Simulation summary

At the SCAN level, a (010) slab of TiSi (t ≈ 10 Å, outermost Ti atoms replaced with Zr) shows a work function φ of 3.25 eV. At the PBEsol level, a substitutional Cd impurity (site 2 of 2) in 4H hexagonal Ag (1 out of 36) (remark: doubtful: it includes the strain energy of another functional's geometry) shows a ΔE_sub of -0.32 eV. According to r2SCAN, the (100) facet of ordered CdSe₀.₅S₀.₅ (space group Pmn2₁, orthorhombic) (6.4 Å thick film) has a VBM depth below vacuum of 6.00 eV. At the r2SCAN level, a neutral vacant O site (site 1 of 6) in ordered Hf₀.₇₅Zr₀.₂₅O₂ (space group Pmm2, orthorhombic) (cell size N_atoms = 24) shows a calculated largest Eg near the Fermi energy of 2.726 eV and a calculated gap between the highest occupied and lowest unoccupied levels of 1.429 eV. According to MACE-MPA-0+D3(BJ) (machine-learned potential), ordered InSe₀.₇₅S₀.₂₅ (space group Pm, monoclinic) has a mean atomic volume of 29.4 A^3/atom. According to PBE, the (100) surface of Mg6SiGe2 (space group Immm) (6.8 Å film) has a work function φ of 4.09 eV. According to PBE+D3(BJ), the (010) facet of SnGeSiN₄ (space group P2₁/m, monoclinic) (4.7 Å thick film) (remark: doubtful: it includes the strain energy of another functional's geometry) has a surface energy σ of 2.15 J/m². At the SevenNet-0 (machine-learned potential) level, the (100) surface of RuCuAl4 (space group P4/nmm) (6.2 Å film) shows a surface energy σ of 1.12 J/m². At the PBEsol level, the (10-10) surface of NiAs-type CrTe (space group P63/mmc) (10.5 Å film) shows a work function φ of 4.56 eV. At the PBEsol level, the (001) facet of Al₄GeO₈ (space group C2/m, monoclinic) (22.7 Å thick film) shows a surface energy σ of 1.64 J/m². At the r2SCAN level, BiPb₂Sb₃O₆S₆ (space group P1, triclinic) shows a mean atomic volume of 19.5 A^3/atom. At the r2SCAN level, a neutral Te vacancy (site 3 of 3) in Sn4Ge2Se3Te3 (space group P3m1) (36-atom cell) shows an average nearest-neighbor outward relaxation at the defect site of -0.016 angstrom and a max. displacement of host atoms of 0.530 angstrom. At the r2SCAN+D3(BJ) level, a 2D sheet of ordered MoS₁.₅Se₀.₅ (space group Pm, monoclinic) (layer count 2) shows an average electron effective mass of 0.47 m0. At the PBEsol level, a 2D sheet of Zr₃SeS₅ shows a heat of formation of -1.53 eV atom⁻¹. According to PBEsol, NiPtGe₂ (space group Pmc2₁, orthorhombic) has a cell length a of 3.544 angstrom, a b lattice parameter of 5.958 angstrom, a cell length c of 5.528 angstrom, a crystal density of 11.36 g/cm3, a mean nearest-neighbour (NN) spacing of 2.394 angstrom and a shortest interatomic distance of 2.376 angstrom. According to PBEsol, the (112̄0) facet of Bh PtCo (space group P6̄m2, hexagonal) (8.0 Å thick film) has an electronic DOS in a window of about ±0.2 eV centered on the Fermi energy of 1.337 states/eV per atom, a spin polarization near the Fermi level of -74.40 % and a max. atomic spin moment ms of 2.036 Bohr magnetons. At the r2SCAN level, the (010) facet of Sn₃HfO₈ (space group Cmmm, orthorhombic) (10.3 Å thick film) shows an EA of 5.91 eV. According to PBE, CdHg3S4 (space group P-43m) (remark: doubtful) has a Voigt–Reuss–Hill shear modulus of 15.52 GPa, an E_VRH of 43.11 GPa, a vt (polycrystal) of 1.522 km/s and a Debye temperature derived from elastic moduli of 172.7 K. According to PET-OMAD-S (machine-learned potential), the (11-20) surface of PtSeTe (space group P3m1) (7.8 Å film) has a surface energy σ of 1.00 J/m². At the PBEsol level, Ga₃In₄P₆As (space group Cm, monoclinic) shows a heat of formation of -0.26 eV atom⁻¹. According to PBE, a (110) slab of ordered K₀.₅Na₀.₅H (parent-cubic {100} orientation, thickness of about 10 Å, with replacement of the outermost potassium by thallium) has an EA of 1.71 eV. According to PBE, fcc Ca (space group Fm3̄m, cubic) (remark: doubtful: differences from other cells or methods may come from unequal k-meshes, smearings or other settings) has a bulk modulus B0 of 18 GPa. As measured, it has a bulk modulus of 17 GPa (fcc). At the PBE level, a neutral vacant S site (site 1 of 3) in a sheet of Bi₂Sb₂SeS₃Te₂ (cell size N_atoms = 20) shows a separation of the outermost nuclei along the surface normal of 7.125 angstrom, an average nearest-neighbor outward relaxation at the defect site of -0.052 angstrom and a max. displacement of host atoms of 0.267 angstrom. According to r2SCAN, orthorhombic PdSi has an electronic DOS in a window of about ±0.4 eV centered on the Fermi energy of 0.254 states/eV per atom.